Fe2(SO4)3 [R-3, no. 148], neutral O-site vacancy, O-rich regime / r2SCAN+rVV10 / E_f 2.81 eV
Ca3CdZnAs2Se2 [R3m, no. 160], neutral Se-site vacancy, Se-rich regime / r2SCAN+rVV10 / E_f 5.19 eV
rock salt PbSe, neutral Pb-site vacancy, Pb-rich regime / r2SCAN+rVV10 / E_f 1.99 eV
KY2AgO5 [P4/mbm, no. 127], neutral O-site vacancy, O-rich regime / r²SCAN / E_f 1.72 eV
Pb4Ir3WO14 [R-3m, no. 166], neutral O-site vacancy, O-rich regime / r²SCAN / E_f -0.88 eV
Na3Mo8N12 [C2/m], neutral N vacancy, N-rich / r²SCAN / E_f 1.29 eV
Be10Ge3Te16 [P-43n, no. 218], neutral Ge-site vacancy, Ge-rich regime / r2SCAN+rVV10 / E_f 2.51 eV
Ca7Y5Os4O24 [P1], neutral O vacancy, O-rich / r²SCAN / E_f 5.04 eV